First-principles data

* PdNiGe in P4/nmm, Mn substituting for Ni, 1 in 8: r2SCAN density of states within about 0.4 eV of the Fermi level 0.313 states/eV per atom, spin polarisation near the Fermi level -33.36 %, net spin moment of the cell 2.796 μB, largest spin moment on one atom 3.216 μB
* Sc₅Pd₄Al in P4/mmm, No. 123, (101) slab, 9.7 Å film: r²SCAN+SOC work function 3.72 eV
* Rh₂PtAl in I-4m2, No. 119, lead at the aluminum position (PbAl), 1 in 8: r2SCAN lattice constant a 3.888 Å, lattice constant c 7.594 Å, mean distance from the doped site to its 12 nearest neighbours 2.815 Å, change in volume per atom 2.037 %
* In₆Ga₂As₄Sb₃P in Fmm2, No. 42: MACE-MPA-0 (machine-learned potential) longitudinal speed of sound in a polycrystal 3.819 km/s, transverse speed of sound in a polycrystal 2.000 km/s, elastic Debye temperature 214.3 K
* FeMn₂S₄ in Cm, No. 8, neutral sulfur-site vacancy (VS) (site 2 of 3), 28-atom cell: PBEsol mean outward shift of the defect site's first shell of neighbours 0.194 Å, largest shift of a host atom 0.367 Å
* CuInTe2 in I-42d, Cr substituting for In, 1 in 8: vdW-DF-cx net spin moment of the cell 3.028 μB, largest spin moment on one atom 3.606 μB
* Mn₂Ga₂Si in P-3m1, No. 164, (0001) slab, 10.0 Å film: r2SCAN surface energy 1.54 J/m²
* MgHfSb in P4/nmm, (001) surface, 7.3 Å film: PBEsol+SOC (remark: doubtful) work function 3.82 eV
* ordered In₀.₆Ga₀.₄P in C2, No. 5, (100) slab, 4.5 Å film: LDA (remark: doubtful: it includes the strain energy of another functional's geometry) surface energy 1.17 J/m²
* Ca₄Rh₃H₁₂ in Im-3m, No. 229, oxygen at the hydrogen position (OH) (1-fold site), 1 in 24: SevenNet-0 (machine-learned potential) substitution energy -2.09 eV
* Hf₂Zr₂Al₂C₅ in Cm, No. 8, silicon at the aluminum position (SiAl) (4-fold site), 1 in 6: HSE06 (remark: doubtful: it includes the strain energy of another functional's geometry) substitution energy -0.01 eV
* SrIr2Ge2 in I4/mmm, (100) surface, 6.3 Å film: r²SCAN+SOC surface energy 1.44 J/m²